## monazite-type bismuth phosphate
DFT-r2SCAN results
formation energy per atom: -2.09 eV/atom
lab value: formation enthalpy -1173 kJ/mol (monoclinic)

## Ba3Ir2Ga (No. 162)
DFT-r2SCAN results
formation energy per atom: -0.42 eV/atom

## Pt2BeB2 (I4/mmm), (105) surface
DFT-PBE results
work function: 4.81 eV

## CaAuPb (No. 187), (0001) surface plane
DFT-r2SCAN results
surface energy γ: 0.83 J/m2